First-principles data

DFT-r2SCAN run on monoclinic ordered CdS₀.₅Se₀.₅ (Cm) finished: total energy minus that of the Cm configuration in which 44% of pairs are unlike = 1.329 meV atom⁻¹